Formula	Space group	Functional	Result
BaCd2O3	Pmmn	r²SCAN	5p orbital population per Ba atom (occupied states) 5.9; mean energy of the filled barium 5p states measured from the valence band edge -11.55 eV; 4d orbital population per Cd atom (occupied states) 9.9; mean energy of the filled cadmium 4d states measured from the valence band edge -7.09 eV; 2p orbital population per O atom (occupied states) 5.3; mean energy of the filled oxygen 2p states measured from the valence band edge -1.99 eV
Ga3Pt2Ti3	P-62m	r²SCAN	4p orbital population per Ga atom (occupied states) 2.3; centre of gravity of the occupied Ga 4p states with respect to the Fermi energy -3.33 eV